First-principles data

Task: estimate the PET-MAD-S 1.6 (machine-learned potential) result for TaPt6Ga (space group P4/mmm, no. 123).
Answer: shear modulus (Hill average) 85.31 GPa, Young's modulus (Hill average) 223.5 GPa, elastic constant C11 306.2 GPa, elastic constant C12 141.9 GPa, elastic constant C13 145.8 GPa and elastic constant C33 287.0 GPa

Task: estimate the HSE result for GaVO4 (space group Cmcm, no. 63) (in the AlVO4 lattice) (remark: doubtful).
Answer: mean electron mass 2.55 m_e

Q: What does HSE06+D3 give for ordered ZrNBr0.25Cl0.25I0.5 (space group Aem2, no. 39)?
A: The energy relative to the Fmm2 order is -8.567 meV/atom.

Task: estimate the rVV10 result for CO2 (space group Pnma, no. 62).
Answer: lowest optical phonon at the zone centre (negative if imaginary) 46.61 cm⁻¹